compound & space group & case & functional & remark & result & measured \\
\hline
nickel boride Ni2B & #225 & - & r²SCAN & - & energy above competing phases 38 meV/atom; states at Fermi level 0.40 per eV per atom & - \\
FO5SSb & #14 & (103)-oriented surface & r2SCAN+rVV10 & - & semilocal electron affinity 5.92 eV; semilocal ionisation energy 9.25 eV & - \\
aluminum hafnium oxide Al2Hf2O7 & #227 & (331)-oriented surface & r²SCAN & perhaps lowered by a distortion & surface energy 1.06 J/m² & - \\
BiCuO3 & R3c & - & r²SCAN & - & bulk modulus 127 GPa & - \\
lanthanum magnesium iron oxide La4MgFe2O12 & #148 & - & r2SCAN+U & - & volume 11.7 Å³ per atom & - \\
scandium nickel germanide ScNi4Ge & #65 & - & r²SCAN & - & volume 12.9 Å³ per atom & - \\
calcium yttrium hafnium selenide CaY2HfSe6 & #12 & spin-restricted & r2SCAN+rVV10 & - & density 5.16 g/cm³; cohesive energy 5.39 eV/atom & - \\
CsZn4Ga3Al2Te3Se9 & P1 & (1-10) surface & r2SCAN+rVV10 & - & surface energy 0.50 J/m² & - \\
C15NSi16 & #8 & - & r2SCANh & - & energy of formation -0.30 eV per atom & - \\
BSe & #194 & - & HSE06 & - & volume 18.5 Å³ per atom & - \\
calcium mercury cadmium oxide Ca2Hg3CdO6 & #164 & - & r²SCAN & - & shear modulus 15 GPa; Young's modulus 42 GPa & - \\
ordered Hf0.5Ti0.5O2 & #15 & - & r²SCAN & - & shear modulus 97 GPa; Young's modulus 255 GPa & - \\
Bi4MgO9 & P2/c & - & HSE06 & - & calculated band gap 2.38 eV & - \\
Ba4Ga2O12TeTi & #166 & - & HSEsol & - & net moment 0.00 μB per atom & - \\
Hf2N2Po & #71 & - & r2SCANh & - & net moment 0.00 μB per atom & - \\
B3NNa & #164 & - & HSE06 & - & calculated band gap 2.33 eV & - \\
molybdenum rhenium silicide Mo3ReSi8 & #12 & - & r²SCAN & - & shear modulus 182 GPa; Young's modulus 430 GPa & - \\
Cd15SnGe16N32 & P1 & no spin & r2SCANh & - & energy of formation -0.08 eV per atom & - \\
manganese niobium nitride MnNb35N18 & #1 & - & r²SCAN & - & volume 13.4 Å³ per atom & - \\
O6Pb2SbY & #5 & - & r²SCAN & - & energy of formation -2.06 eV per atom & - \\
CaGeN2 & #122 & - & DD-RSH-CAM with spin-orbit coupling & - & calculated excess of the least direct gap over the band gap by DD-RSH-CAM 0.00 eV & - \\
Li2WO4 & R-3 & - & r²SCAN & - & energy of formation -2.42 eV per atom & formation enthalpy = -2.373 eV/atom \\
Cu2HgSnTe4 & I-42m & - & r2SCAN+rVV10 & - & bulk modulus 52 GPa & - \\
cesium zirconium nitride CsZr4N5 & #166 & - & r2SCAN+rVV10 & - & density 6.72 g/cm³; energy above competing phases 19 meV/atom; cohesive energy 6.57 eV/atom; states at Fermi level 0.04 per eV per atom & - \\
niobium iron silicide NbFeSi2 & #55 & (120)-oriented surface & r²SCAN & - & surface energy 2.16 J/m² & - \\
In4S6Se2Sn & #160 & - & r2SCAN+rVV10 & - & net moment 0.00 μB per atom & - \\
sodium chromium tin oxide NaCrSnO4 & #26 & - & r²SCAN & - & bulk modulus 148 GPa & - \\
OsSTe & #198 & elements: metals & r²SCAN & - & energy of the cheapest swap of two unlike atoms 4.37 eV & - \\
AgCaF8LiZr & #5 & - & HSE06 & - & energy of formation -3.35 eV per atom & - \\
mercury beryllium bromide HgBe3Br6 & #148 & (11-20)-oriented surface & r2SCAN+rVV10 & - & adsorption energy of CO by the try's functional -0.52 eV; length of the adsorbed CO's bond 1.123 Å & - \\
gadolinium protactinium oxide GdPaO4 & #141 & - & harmonic phonons (r2SCAN, with PBEsol's Born charges) & - & lowest optical phonon at Γ (negative if imaginary) by r2SCAN 120 cm⁻¹; highest phonon at Γ without the LO shift by r2SCAN 653 cm⁻¹; lowest phonon among the waves that double the cell (negative if imaginary) by r2SCAN 71 cm⁻¹; most imaginary phonon (negative, or 0 if there is none) by r2SCAN 0 cm⁻¹; top of the phonon spectrum by r2SCAN 653 cm⁻¹; mean phonon frequency by r2SCAN 317 cm⁻¹ & - \\
lanthanum copper oxide LaCuO3 & #167 & (10-14)-oriented surface & r²SCAN & - & work function 5.84 eV & - \\